First-principles data

homogeneous gas-phase silylation step MoO2Br2 + Si2H6 → MoO2(SiH3)Br + SiH3Br by ωB97M-V//ωB97X-D3(BJ) (remark: not checked against measurements; DFT didn't confirm the whole path; part of the path wasn't followed, so the barrier may be higher) => transition-state enthalpy at 298 K (relative to the separated reactants, singlet path) 116.4 kJ/mol
the gas-phase silylation NbF5 + Si2H6 → Nb(SiH3)F4 + SiH3F by CCSD(T)//ωB97X-D3(BJ) (remark: not checked against measurements; part of the path wasn't followed, so the barrier may be higher; its basis overbinds saddles with such heavy atoms, so the barrier is probably too low) => transition-state enthalpy at 298 K (relative to the separated reactants, singlet path) 93.8 kJ/mol
the gas-phase ligand exchange Rh(acac)(cod) + AlH3 → RhH(cod) + AlH2(acac), acac: acetylacetonate, cod: 1,5-cyclooctadiene by PW6B95-D3(BJ)//ωB97X-D3(BJ) (remark: not checked against measurements; a lower saddle may exist) => transition-state enthalpy at 298 K (relative to the separated reactants, singlet path, step 2 of 2) -132.7 kJ/mol
exchange reaction IrF6(g) + Al(CH3)3(g) → Ir(CH3)F5(g) + Al(CH3)2F(g) by PBE0-D3(BJ)//ωB97X-D3(BJ) (remark: not checked against measurements; strong spin-orbit coupling is left out) => transition-state enthalpy at 298 K (relative to the separated reactants, quartet path, step 2 of 2) -164.4 kJ/mol
exchange reaction BCl3(g) + AlH3(g) → BHCl2(g) + AlH2Cl(g) by r²SCAN-D4//ωB97X-D3(BJ) (remark: not checked against measurements) => transition-state enthalpy at 298 K (relative to the separated reactants, singlet path, step 2 of 2) -105.3 kJ/mol
gas-phase silylation Ir(CH2CHCHCH2)Cp + SiH4 → Ir(CH2CHCHCH2)(SiH3) + CpH by PBE0-D3(BJ)//ωB97X-D3(BJ) (remark: not checked against measurements) => transition-state enthalpy at 298 K (relative to the separated reactants, singlet path, step 2 of 2) 92.4 kJ/mol
gas-phase insertion pathway from MoOCl3 + SiCl2 to MoO(SiCl3)Cl2 by PW6B95-D3(BJ)//ωB97X-D3(BJ) (remark: the same calculation in ωB97M-V missed its lab check on activation energies) => transition-state enthalpy at 298 K (relative to the separated reactants, doublet path, step 2 of 2) -129.1 kJ/mol
gas-phase ligand metathesis Ir(acac)(CO)2 + SiCl4 → IrCl(CO)2 + SiCl3OC(CH3)(CHC(CH3)(O)), acac: acetylacetonate by r²SCAN-D4//ωB97X-D3(BJ) (remark: not checked against measurements) => transition-state enthalpy at 298 K (relative to the separated reactants, singlet path, step 2 of 2) 55.9 kJ/mol